First-principles data

With HSE06, we obtain for the (010) surface of La3Co2Ge4 (C2/m) (6.2 Å film) a calculated band gap of 0.00 eV. Calculations on I substituting for Se (site 4 of 7) in NbW3Se7Te (P3m1) (1 in 21) with PET-OMat-S (machine-learned potential) (remark: doubtful: it includes the strain energy of another functional's geometry) yield a ΔE_sub of 0.39 eV. With optB88-vdW, we obtain for the Ga_Ge defect (4-fold site) in BaIrGe3 (I4mm) (1 in every 15 substituted) a density of states within about 0.4 eV of the Fermi energy of 0.432 states/eV per atom. Calculations on a neutral Pd vacancy (site 4 of 4) in La2ZrPd9 (P4/mmm) (24-atom cell) with r2SCAN yield a density of states within about 0.4 eV of the Fermi energy of 0.215 states/eV per atom. Calculations on the (110) surface of Sr4CaO5 (I4/m) (5.6 Å film) with r2SCAN+D4 yield a VBM depth below vacuum of 3.41 eV. With r2SCAN, we obtain for BeCN2 (110) (I-42d) (slab thickness = 10.9 Å) a calculated min. direct gap of 4.803 eV. Calculations on the V_Cl[0] defect (next to 1 Mg and 2 Mn) in MgMn2Cl6 (C2/m) (36-atom supercell, referenced to the pure elements) with r2SCAN (remark: not the ground state; doubtful: it includes the strain energy of another functional's geometry) yield a formation energy of 4.56 eV. Calculations on Sc8CdGa23 (P4/mmm) with HSE06 yield a density of states within about 0.4 eV of the Fermi energy of 0.282 states/eV per atom. Calculations on Cd substituting for In in D019 Ti3In (P63/mmc) (1 in 6) with optB88-vdW yield a density of states within about 0.4 eV of the Fermi energy of 1.350 states/eV per atom. Calculations on MgV2O5 (Cmcm) with r2SCAN yield a volume of 12.6 Å^3/atom. With r2SCAN, we obtain for Rb substituting for Sr in Ba2SrTeO6 (R-3) (1 in 4) a length of lattice vector a of 6.182 angstrom, a c of 14.74 angstrom, an average bond length at the dopant site (6 nearest neighbors) of 2.571 angstrom and a change in average atomic volume of 2.218 %. Calculations on Ir2NiO6 (P42/mnm) with r2SCAN yield an enthalpy of formation of -0.98 eV/atom. With HSE06+D3(BJ), we obtain for Bi3Sb3S2Te7 (P1) a calculated width of the largest electronic gap close to E_F of 0.760 eV and a calculated HOMO-LUMO gap of 0.760 eV. With HSE06, we obtain for the (110) surface of MnFe2Ni3 (Amm2) (4.9 Å film) a density of states within about 0.2 eV of the Fermi energy of 0.255 states/eV per atom, a DOS spin polarization near E_F of -10.80 % and a maximum local spin moment of 4.134 μB. Calculations on K2Al2SeS3 (P1) with PBEsol yield an orientationally averaged effective hole mass (harmonic average) of 1.511 m_0, an ω_max(Γ) of the simulation cell of 503.2 cm-1, a median optical transition energy of 6.697 eV and an E_mix (ref. KAlS2 and KAlSe2, both C2/c) of 1.584 meV per atom. Calculations on Mn2Fe3Pd3Ni2 (110) (P4mm) (slab thickness = 3.8 Å) with HSEsol (remark: not the ground state) yield a vacuum work function of 4.49 eV.